{"formula": "PdCuIn2Bi", "sg": "P3m1", "xc": "HSE06 hybrid DFT", "average DOS within approximately ±0.4 eV of the Fermi level [states/eV per atom]": 0.314}
{"formula": "Ni4Pt", "sg": "No. 87", "xc": "r2SCAN meta-GGA", "average DOS within approximately ±0.4 eV of the Fermi level [states/eV per atom]": 1.147, "degree of spin polarisation around E_F [%]": -72.86, "maximum site-projected spin moment [μ_B]": 0.790}
{"formula": "AuAg2", "sg": "No. 164", "xc": "r2SCAN meta-GGA", "average DOS within approximately ±0.4 eV of the Fermi level [states/eV per atom]": 0.257}
{"formula": "AlFe3SiGe", "sg": "No. 123", "case": "superlattice, 1/1 stacking", "xc": "TASK", "average DOS within approximately ±0.4 eV of the Fermi level [states/eV per atom]": 0.574}
{"formula": "PbSnHf", "sg": "No. 38", "case": "superlattice, 1/1 stacking", "xc": "DFT-LDA", "average DOS within approximately ±0.4 eV of the Fermi level [states/eV per atom]": 0.429}
{"formula": "MoNiAs2", "sg": "No. 194", "xc": "r2SCAN meta-GGA", "average DOS within approximately ±0.4 eV of the Fermi level [states/eV per atom]": 0.394}
{"formula": "Ga2RuNiSc2", "sg": "No. 51", "case": "superlattice, 2/2 stacking", "xc": "HSE06 hybrid DFT", "average DOS within approximately ±0.4 eV of the Fermi level [states/eV per atom]": 0.505}
{"formula": "WC-type ZrTe", "xc": "SCAN", "average DOS within approximately ±0.4 eV of the Fermi level [states/eV per atom]": 0.227}
{"formula": "A15 PdV3", "sg": "No. 223", "xc": "HSE12", "average DOS within approximately ±0.4 eV of the Fermi level [states/eV per atom]": 0.755}
{"formula": "Nb3Hf3Si2", "sg": "No. 155", "case": "superlattice, 1/1 stacking", "xc": "MVS", "average DOS within approximately ±0.4 eV of the Fermi level [states/eV per atom]": 1.070}
{"formula": "RuO2", "sg": "No. 136", "xc": "DFT (PBEsol)", "average DOS within approximately ±0.4 eV of the Fermi level [states/eV per atom]": 0.686, "modulus of rigidity (Hill average) [GPa]": 97.10, "VRH-averaged elastic modulus E [GPa]": 261.6, "C11 [GPa]": 314.4, "C12 [GPa]": 270.9, "C13 [GPa]": 217.6}
{"formula": "Pd6AlIn", "sg": "R-3m", "case": "2 + 2 superlattice", "xc": "r2SCAN+rVV10", "average DOS within approximately ±0.4 eV of the Fermi level [states/eV per atom]": 0.724}